Simulation summary

- hydroxylated α-Al2O3(0001), with 15.3 bridging OH per nm², reaction O-H* + O-La(OH)2* → (O)2La(OH)* + H2O (condensation; following O-H* + LaCp3 → O-La(C5H5)2* + CpH and then O-La(C5H5)2* + H2O → O-La(C5H5)(OH)* + CpH and then O-La(C5H5)(OH)* + H2O → O-La(OH)2* + CpH; the grafted La is bonded to one O and two OH of the surface), 1.37 nm² cell: HSE06-D3(BJ)//r2SCAN+rVV10 lowest unoccupied level of the slab (after the step, with any gaseous product gone, relative to vacuum) -0.92 eV
- cubic nickel monoaluminide (space group Pm$\bar{3}$m, no. 221), sheared along [001] on (110) with all other stress components relaxed to a constant 2 GPa hydrostatic tension, stress and strain in excess of their hydrostatic values: PBEsol (remark: past the first instability in r2SCAN) true shear stress (at 21% shear strain) 16.1 GPa, true shear stress (at 24.5% shear strain) 16.2 GPa, true shear stress (at 28% shear strain) 15.9 GPa
- α-quartz SiO$_{2}$(0001) with Si–O–Si bridges closing the surface and no hydroxyls, O atom (bonded to C and Al, and to Si of the surface) of intact adsorbed AlMe2(OiPr), adsorbed at a surface density of 0.70 × 10¹⁴ per cm²: PBEsol ΔSCF on r2SCAN+rVV10 geometries (remark: not checked against measurements) core-level O 1s binding-energy shift (relative to O bonded to C and Al in gaseous AlMe2(OiPr)) 1.11 eV
- the gas-phase protolysis SiH2ClCH3 + H2 → SiH3Cl + CH4: ωB97X-D3(BJ) Si-C distance (reacting bond in the first reactant) 1.86 Å, Si-C Mayer bond order (reacting bond in the first reactant) 1.13, Hirshfeld charge on the Si in the first reactant 0.35 e, H-H distance (reacting bond in the second reactant) 0.76 Å, H-H Mayer bond order (reacting bond in the second reactant) 1.00
- cubic magnesium oxide (space group Fm$\bar{3}$m, no. 225), substitutional tin impurity at the magnesium site, charge +1, spin 1/2, about Oh symmetry, nucleus: Mg with 6 O at 2.06 to 2.11 Å, 4.25 Å from the atom with the most spin, mean of 6 alike: HSE06 (remark: this charge is never the stable one; the isotropic part lacks core polarization) principal ²⁵Mg hyperfine value (smallest in size) -5.10 MHz, principal ²⁵Mg hyperfine value (middle in size) -5.10 MHz, principal ²⁵Mg hyperfine value (largest in size) -6.14 MHz
- amorphous ternary oxide containing indium and gallium in a mole ratio of 1 to 2, O atom (bonded to 1 In and 2 Ga; 3.15 Å from the defect) at interstitial H (charge +1; as a hydroxyl; nearest metals Ga at 2.4 Å, Ga at 2.5 Å, In at 2.5 Å, Ga at 2.6 Å and In at 2.8 Å): r2SCAN (remark: not checked against measurements; a learned potential made the glass; without the cell's charged background, about 0.2 eV higher per unit of positive charge; with the core hole its sign may differ) initial-state O 1s binding-energy shift (relative to its element's mean in the defect-free film) 0.65 eV, initial-state O 1s binding-energy shift (relative to the same atom without the defect) 0.43 eV
- Rh(CH$_{2}$CHCH$_{2}$)(CO)$_{2}$* + O* → Rh(CH$_{2}$CHCH$_{2}$)(CO)* + CO$_{2}$* on Rh(211) (7.5 O/nm² precoverage), periodic surface cell of 1.07 square nanometres: RPBE//rev-vdW-DF2 (remark: the layer rearranges into a higher form than its reference, and a lower one may exist; the barrier may be too low, as DFT didn't follow the whole path; DFT didn't follow the whole path) activation barrier from the separately adsorbed reactants 1.34 eV
- monoclinic hafnium oxide, interstitial lithium neighboring a substitutional barium impurity at the hafnium site, lowest-energy structure taken separately for each charge: DD-r2SCAN (remark: not checked against measurements) lowest principal value of the elastic dipole (positive if it expands the crystal) (charge -1, Fermi level at the valence band top) 27.7 eV, middle principal value of the elastic dipole (positive if it expands the crystal) (charge -1, Fermi level at the valence band top) 34.1 eV, highest principal value of the elastic dipole (positive if it expands the crystal) (charge -1, Fermi level at the valence band top) 41.8 eV
- elementary step N(CH$_{3}$)$_{2}$* → CH$_{3}$NCH$_{2}$* + H* on the Si-terminated (110) surface of Mo$_{3}$Si at a preadsorbed Si coverage of 11.8 nm⁻², periodic surface cell of 1.35 square nanometres: optB88-vdW//rev-vdW-DF2 (remark: the same calculation in rev-vdW-DF2 missed its lab check on clean surfaces' barriers; the barrier may be too low, as DFT didn't follow the whole path) energy of the transition state less that on the clean surface, both relative to the gas 0.37 eV
- solid GaF$_{3}$ (space group R-3c), etch reaction GaF3(s) + 2 Htfac(g) → GaF(tfac)2(g) + 2 HF(g) (tfac = trifluoroacetylacetonate): RPBE//r2SCAN+rVV10 (remark: only r2SCAN+rVV10 has a lab check's verdict) overall reaction energy per atom removed 0.77 eV
- Ga$_{2}$O$_{3}$ with an amorphous structure, O atom (of a hydroxyl; neighbours Ga at 1.87 Å (which has 4 O), Ga at 1.98 Å (5 O); H at 0.967 Å; 0.97 Å from the defect) at interstitial H (charge +1; as a hydroxyl; nearest metals Ga at 2.4 Å, Ga at 2.4 Å, Ga at 2.8 Å, Ga at 3.0 Å and Ga at 3.3 Å): r2SCAN with half a core hole (remark: such values missed their lab check; a learned potential made the glass) shift of the onset of the O K-edge absorption (relative to the same atom without the defect) 2.60 eV, shift of the centroid of the O K-edge absorption (relative to the same atom without the defect) 1.35 eV
- (Sc,W)-codoped HfO$_{2}$ in the non-polar Pbcn phase, with Sc on 12.5% and W on 6.25% of cation sites, fully relaxed, single Hf$_{26}$Sc$_{4}$W$_{2}$O$_{64}$ SQS: r2SCAN (remark: not checked against measurements) energy relative to the polar Pca21 phase -10.2 meV per formula unit
- hexagonal AlCTi$_{2}$ (space group P6$_{3}$/mmc, no. 194), MAX phase, uniaxial tension along [0001], all other stress components relaxed: r2SCAN volume change (at 15% tensile strain) 10.7 %, volume change (at 17.5% tensile strain) 12.7 %, volume change (at 20% tensile strain) 14.8 %, volume change (at 22.5% tensile strain) 16.9 %, volume change (at 25% tensile strain) 19.1 %, volume change (at 27.5% tensile strain) 21.3 %
- otherwise adsorbate-free GaAs(110) surface, reaction CH3* + H* → CH4(g) (recombinative desorption) at two bonded surface atoms (Ga-CH3 and N-H), 1.35 nm² simulation cell: r2SCAN+rVV10 Bader charge of the reacting N atom at the transition state -1.52 e, Bader charge of the reacting Ga atom at the transition state 1.06 e, Bader charge of the reacting H atom at the transition state 0.36 e, Bader charge of the reacting C atom at the transition state -0.44 e
- hexagonal ruthenium (space group P6$_{3}$/mmc, no. 194), Cu-S complex formed by replacing two Ru atoms with one Cu and one S, 96-site cell, d = 4.81 Å (sites 4.27 Å apart), no host neighbours in common: r2SCAN change in the relaxation volume on pairing 0.3 Å³, largest displacement of a host atom 0.07 Å, Bader charge of Cu 0.06 e, shortest Cu-Ru distance 2.62 Å, displacement of Cu off the lattice site 0.03 Å, Bader charge of S -0.52 e
- near-interface Si vacancy in SiO$_{2}$/Si$_{0.75}$Ge$_{0.25}$(110) with the Si$_{0.75}$Ge$_{0.25}$ strained to match Si, at a depth of 2.9 Å in the Si$_{0.75}$Ge$_{0.25}$ from interface 1: r2SCAN (remark: one site in one model; a metastable level in HSE06; includes a wider rearrangement of the stack; the carrier is trapped on other atoms nearby; its rebonding leaves an atom further out short of a bond; the same calculation in HSE06 missed its lab check) transition level above valence band of Si0.75Ge0.25 (0/-1) 0.54 eV